Simulation summary

compound	space group	theory	mean interlayer distance [Å]
CaSb2O4	C2/m	r²SCAN+D3(BJ)	9.430